wurtzite GaN in P6<sub>3</sub>mc, defect pair of substitutional P on the N site and substitutional Fe on the Ga site, charge 0, spin 5/2, about C3v symmetry, nucleus: Ga with 4 N at 1.96 to 1.97 Å, 5.54 Å from the atom with the most spin / r2SCAN on HSE06 geometries / C<sub>Q</sub>(⁶⁹Ga): 5.18 MHz / ∫(ρ↑ − ρ↓) dV over the atom's Voronoi cell: 0.003 electrons